Task: estimate the r2SCAN result for TlCu2MnS4 in I-42m.
Answer: absorption of a small sphere in water (400 to 700 nm) 13 μm²/μm³ and absorption of a small sphere in water (700 to 1350 nm) 11 μm²/μm³